Computed values

ordered Ga0.2In0.8P0.4As0.6 in Imm2, #44
functional: PBEsol
Voigt–Reuss–Hill shear modulus: 30.77 GPa
VRH-averaged elastic modulus E: 79.20 GPa
Poisson's ratio (Voigt–Reuss–Hill average): 0.287
theoretical Vickers hardness (H_v, empirical model): 4.647 GPa
longitudinal wave velocity of the polycrystalline aggregate: 4.437 km s⁻¹
S-wave velocity of the polycrystalline material: 2.425 km s⁻¹

V3Si2 in P4/mbm
functional: PET-MAD-S 1.6 (machine-learned potential)
Voigt–Reuss–Hill shear modulus: 117.6 GPa
VRH-averaged elastic modulus E: 288.8 GPa
C11: 329.3 GPa
C12: 136.4 GPa
C13: 96.57 GPa
C33: 285.3 GPa

RuCuAl2 in Cm
functional: SevenNet-0 (machine-learned potential)
remark: doubtful: it relaxed to a cell whose proportions differ from the given one's by over 8%
Voigt–Reuss–Hill shear modulus: 37.67 GPa
VRH-averaged elastic modulus E: 104.2 GPa
Poisson's ratio (Voigt–Reuss–Hill average): 0.383
longitudinal wave velocity of the polycrystalline aggregate: 5.449 km s⁻¹
S-wave velocity of the polycrystalline material: 2.374 km s⁻¹
Debye temperature from elastic constants: 334.6 K

Ga2InY3La3Ge3 in C2, #5
functional: MACE-MPA-0 (machine-learned potential)
Voigt–Reuss–Hill shear modulus: 33.99 GPa
VRH-averaged elastic modulus E: 85.46 GPa
highest Γ-point phonon frequency of the simulation cell: 173.3 cm⁻¹
formation energy referenced to the Amm2 phases of LaYGaGe and LaYInGe: 5.645 meV/atom
Poisson's ratio (Voigt–Reuss–Hill average): 0.257
longitudinal wave velocity of the polycrystalline aggregate: 4.129 km s⁻¹

BiMgBaF in P4/nmm, #129
functional: PET-OMAD-S (machine-learned potential)
Voigt–Reuss–Hill shear modulus: 23.90 GPa
VRH-averaged elastic modulus E: 58.73 GPa
C11: 87.27 GPa
C12: 8.41 GPa
C13: 24.15 GPa
C33: 44.64 GPa

Ga3AlAs2Sb2 in Pmm2
functional: PET-OMat-S (machine-learned potential)
Voigt–Reuss–Hill shear modulus: 32.88 GPa
VRH-averaged elastic modulus E: 81.58 GPa
Poisson's ratio (Voigt–Reuss–Hill average): 0.241
theoretical Vickers hardness (H_v, empirical model): 4.964 GPa
longitudinal wave velocity of the polycrystalline aggregate: 4.447 km s⁻¹
S-wave velocity of the polycrystalline material: 2.599 km s⁻¹

V3Nb3C5N in P4/mmm, #123
functional: MACE-MPA-0 (machine-learned potential)
Voigt–Reuss–Hill shear modulus: 157.0 GPa
VRH-averaged elastic modulus E: 398.3 GPa
C11: 499.4 GPa
C12: 256.9 GPa
C13: 126.9 GPa
C33: 565.2 GPa

Zn7S6Te in Imm2, #44
functional: Stillinger-Weber (force field)
Voigt–Reuss–Hill shear modulus: 28.98 GPa
VRH-averaged elastic modulus E: 78.22 GPa
highest Γ-point phonon frequency of the simulation cell: 460.4 cm⁻¹
Poisson's ratio (Voigt–Reuss–Hill average): 0.350
longitudinal wave velocity of the polycrystalline aggregate: 5.365 km s⁻¹
S-wave velocity of the polycrystalline material: 2.579 km s⁻¹

PdCoNb in Imm2, #44
functional: PET-OMat-S (machine-learned potential)
remark: doubtful
Voigt–Reuss–Hill shear modulus: 40.03 GPa
VRH-averaged elastic modulus E: 111.8 GPa
Poisson's ratio (Voigt–Reuss–Hill average): 0.397
longitudinal wave velocity of the polycrystalline aggregate: 4.923 km s⁻¹
S-wave velocity of the polycrystalline material: 2.036 km s⁻¹
Debye temperature from elastic constants: 279.4 K

ordered Ge0.5Si0.5S2 in I-4, #82
functional: PET-MAD-S 1.6 (machine-learned potential)
Voigt–Reuss–Hill shear modulus: 18.43 GPa
VRH-averaged elastic modulus E: 45.17 GPa
C11: 50.58 GPa
C12: 1.60 GPa
C13: 26.50 GPa
C33: 48.30 GPa

TaLiO2 in P6_3/mmc, #194
functional: PET-OMat-S+D3(BJ) (machine-learned potential)
Voigt–Reuss–Hill shear modulus: 102.7 GPa
VRH-averaged elastic modulus E: 253.2 GPa
C11: 451.5 GPa
C12: 130.4 GPa
C13: 31.81 GPa
C33: 238.2 GPa

Pb3SnTe4 in C2/m
functional: LDA
Voigt–Reuss–Hill shear modulus: 32.14 GPa
VRH-averaged elastic modulus E: 79.09 GPa
Poisson's ratio (Voigt–Reuss–Hill average): 0.230
longitudinal wave velocity of the polycrystalline aggregate: 3.346 km s⁻¹
S-wave velocity of the polycrystalline material: 1.981 km s⁻¹

Pt2LaSrP2 in P-3m1, #164
functional: PET-OMAD-S (machine-learned potential)
Voigt–Reuss–Hill shear modulus: 38.11 GPa
VRH-averaged elastic modulus E: 101.0 GPa
C11: 178.4 GPa
C12: 97.11 GPa
C13: 67.12 GPa
C33: 102.9 GPa

Al6IrCo2Ti3 in Cmmm, #65
functional: PET-OMat-S (machine-learned potential)
Voigt–Reuss–Hill shear modulus: 81.42 GPa
VRH-averaged elastic modulus E: 203.1 GPa
highest Γ-point phonon frequency of the simulation cell: 370.1 cm⁻¹
formation energy referenced to the P4/mmm phases of TiCoAl2 and TiIrAl2: 3.147 meV/atom
Poisson's ratio (Voigt–Reuss–Hill average): 0.247
longitudinal wave velocity of the polycrystalline aggregate: 6.393 km s⁻¹

ordered Sn0.1Ge0.1Si0.8 in R3m, #160
functional: PET-MAD-S 1.6 (machine-learned potential)
Voigt–Reuss–Hill shear modulus: 47.30 GPa
VRH-averaged elastic modulus E: 118.2 GPa
C11: 146.7 GPa
C12: 47.15 GPa
C13: 38.75 GPa
C33: 164.2 GPa

SnInAg in Pmc2_1, #26
functional: PET-OMat-S (machine-learned potential)
Voigt–Reuss–Hill shear modulus: 14.22 GPa
VRH-averaged elastic modulus E: 39.12 GPa
Poisson's ratio (Voigt–Reuss–Hill average): 0.376
longitudinal wave velocity of the polycrystalline aggregate: 3.025 km s⁻¹
S-wave velocity of the polycrystalline material: 1.349 km s⁻¹
Debye temperature from elastic constants: 156.7 K